{"formula": "rhombohedral Be₃Zn₄S₅Se₂", "sg": "R3m, No. 160", "case": "shear strain of +6.75% between the [11̄00] and [0001] directions", "xc": "HSE06 hybrid DFT", "⟨d_NN⟩ [Å]": 2.224, "minimum first-shell distance around Be [Å]": 2.085, "maximum distance from Be to its first-shell neighbors [Å]": 2.284}
{"formula": "MoCo3Si4", "sg": "R3", "xc": "r2SCAN meta-GGA", "volume [Å³ per atom]": 11.8}
{"formula": "monoclinic MgCd₃Se₄", "sg": "C2/m, No. 12", "case": "+1% [100] uniaxial strain", "xc": "HSE06 hybrid DFT", "maximum distance from Cd to its first-shell neighbors [Å]": 2.851, "mean ε_trans [%]": -0.283}
{"formula": "tetragonal Ti₈Ir", "sg": "I4/mmm, No. 139", "xc": "GFN1-xTB (tight binding)", "volume [Å³ per atom]": 17.1}
{"formula": "PdS2Br6", "sg": "P-1", "xc": "HSE06 hybrid DFT", "computed minimum vertical band gap [eV]": 2.300}
{"formula": "Kr", "sg": "P63/mmc", "case": "+2% uniaxial strain along [1-100]", "measured": "unstrained Kr (solid, Fm-3m): band gap = 11.7 eV", "xc": "HSE06+D3", "computed VBM–CBM gap [eV]": 8.63}
{"formula": "trigonal Ho₂CN₂O₂", "sg": "P3̄m1, No. 164", "xc": "SCAN0", "computed VBM–CBM gap [eV]": 5.86}
{"formula": "trigonal SnPt₄S₃Se₇", "sg": "P3m1, No. 156", "case": "ε_biax = -0.75% in the (0001) plane", "xc": "rev-vdW-DF2", "computed VBM–CBM gap [eV]": 0.00}